HSE06+D3(BJ) gives a two-dimensional structure of Bi₂SSe₂ (bilayer, one layer rotated by 180°, Se directly above Bi) an ionization potential of 5.95 eV. HSE06 predicts that a two-dimensional structure of Bi₂Te₃ (bismuth telluride) (bilayer, one layer rotated by 180°, Te directly above Te) has an ionization potential of 5.46 eV. MS2 predicts that a sheet of InS (two layers, turned 180°, S over S) has an ionization potential of 6.39 eV. r2SCAN+D3(BJ) gives a two-dimensional structure of CuI (copper(I) iodide) (bilayer, 0° twist, I atop I) an ionization potential of 4.94 eV. HSE06 predicts that a two-dimensional structure of BiSbSTe₂ (bilayer, 0° twist, Te atop Te) (remark: doubtful) has an ionization potential of 6.35 eV. HSE06@PBE predicts that a sheet of InGaTe2 (two layers, turned 180°, Te over In) (remark: doubtful) has an ionization potential of 5.29 eV. rev-vdW-DF2 predicts that a two-dimensional structure of WS₂ (tungsten disulfide) has an ionization potential of 5.85 eV. r2SCAN+D3(BJ) predicts that a two-dimensional structure of Sb₂SeTe₂ (bilayer, one layer rotated by 180°, Te directly above Se) (remark: doubtful) has an ionization potential of 5.44 eV. vdW-DF-cx predicts that a sheet of LuTlPI (remark: doubtful) has an ionization potential of 5.32 eV. PBEsol+D3 gives a two-dimensional structure of SbGaSe₂Te (remark: doubtful) an ionization potential of 4.29 eV. SCAN gives a two-dimensional structure of GeC (germanium carbide) (two monolayers in the same orientation, carbon above germanium) (remark: doubtful) an ionization potential of 4.74 eV. PBE+D3 predicts that a two-dimensional structure of Sb₂SSeTe (two monolayers in the same orientation, tellurium above sulfur) (remark: doubtful) has an ionization potential of 5.78 eV. r2SCAN+rVV10 gives a two-dimensional structure of InGaSeTe (remark: doubtful) an ionization potential of 5.68 eV. PBE0@PBE gives a two-dimensional structure of GaTe (gallium telluride) (bilayer, one layer rotated by 180°, Te directly above Ga) an ionization potential of 5.51 eV. PBE gives a two-dimensional structure of PtSSe (bilayer, 0° twist, Se atop Se) (remark: doubtful) an ionization potential of 5.74 eV. r2SCAN+D3(BJ) gives a two-dimensional structure of GaSe (gallium selenide) (double layer, 180° relative rotation, Se facing a hollow of the other layer) an ionization potential of 5.69 eV. r2SCAN gives a two-dimensional structure of InGaS₂ (bilayer, 0° twist, S atop S) (remark: doubtful) an ionization potential of 6.71 eV. LDA predicts that a two-dimensional structure of MoS₂ (molybdenum disulfide) (bilayer, 0° twist, S atop S) has an ionization potential of 5.98 eV. LDA predicts that a two-dimensional structure of Ga₂TeSe (parallel-stacked bilayer with Te in the hollow position) (remark: doubtful) has an ionization potential of 5.48 eV. HSE06@PBE predicts that a two-dimensional structure of WTe₂ (tungsten ditelluride) (bilayer, one layer rotated by 180°, Te directly above W) has an ionization potential of 4.65 eV. r2SCAN+rVV10 gives a two-dimensional structure of MoSTe (bilayer, one layer rotated by 180°, S directly above Te) (remark: doubtful) an ionization potential of 3.36 eV. PBE+D3(BJ) gives a sheet of InGaSe2 (remark: doubtful) an ionization potential of 5.83 eV. PBE gives a two-dimensional structure of ZrSeTe (bilayer, one layer rotated by 180°, Te directly above Zr) (remark: doubtful: the smearing may have much effect on the result) an ionization potential of 5.30 eV. PBE+D3(BJ) gives a two-dimensional structure of SnS₂ (tin disulfide) an ionization potential of 6.74 eV.